Computed values

Ta₂Nb₂MoP₅ in P6̄m2, P-6m2 order with 7% unlike pairs / GGA-PBEsol / DOS within ~0.4 eV of EF 0.301 states/eV per atom / relative energy vs. the P6̄m2 ordering with 13% heteroatomic pairs -2.898 meV/atom
La4PdAuSn8 in Cm / r²SCAN / DOS within ~0.4 eV of EF 0.341 states/eV per atom
AuLi2 in Pnma / SCAN / DOS within ~0.4 eV of EF 0.296 states/eV per atom
La2Rh2SiGeN2 in Imma / BEEF-vdW / DOS within ~0.4 eV of EF 0.370 states/eV per atom
Pd₃PtNi₆ in Cm, Cm order with 41% unlike pairs / r²SCAN / DOS within ~0.4 eV of EF 0.876 states/eV per atom / electron spin polarization in an energy window around EF -64.62 % / maximum spin magnetic moment on a single atom 1.010 μ_B / relative energy vs. the Pm ordering with 54% heteroatomic pairs -15.80 meV/atom
TiAlMo₁₂ in P2/m / mBEEF / DOS within ~0.4 eV of EF 0.608 states/eV per atom
Y₅Si₂O₁₂ in C2/m, on the lattice of Y5Ge2O12 / GGA-PBEsol / DOS within ~0.4 eV of EF 0.572 states/eV per atom
Sc4Te3Se in Cmmm, Imma order with 42% unlike pairs / WC / DOS within ~0.4 eV of EF 0.646 states/eV per atom
CuIn₄MnSe₈ in R3m / SOGGA11 / DOS within ~0.4 eV of EF 0.196 states/eV per atom / electron spin polarization in an energy window around EF 72.20 % / maximum spin magnetic moment on a single atom 3.902 μ_B
Sr₄Ir₄Ga₂SiGe in I4mm, +1.2% uniaxial strain along [100] / TM / DOS within ~0.4 eV of EF 0.485 states/eV per atom
Ti3V3CN5 in P3m1 / r²SCAN / DOS within ~0.4 eV of EF 0.580 states/eV per atom
Ti₈Co₆PdPt in P2/m / r²SCAN / DOS within ~0.4 eV of EF 0.863 states/eV per atom / electron spin polarization in an energy window around EF 26.51 % / polycrystalline shear modulus in the Voigt-Reuss-Hill approximation 71.17 GPa / VRH-averaged elastic modulus E 186.5 GPa / maximum spin magnetic moment on a single atom 1.570 μ_B / VRH Poisson's ratio 0.310